Simulation summary

Formula; Space group; expt.; Method; Energy of formation [eV per atom]
Al; Immm; -; r²SCAN; 0.05
Ca3Co(SeO3)4; I4_1/a; -; r²SCAN+U; -1.88
Sc18Hf4Zn41; P3; -; r²SCAN; -0.36
TiS; P-6m2; TiS (P63/mmc): formation enthalpy = -65 kcal/mol, or -1.41 eV/atom (298 K); r²SCAN; -1.65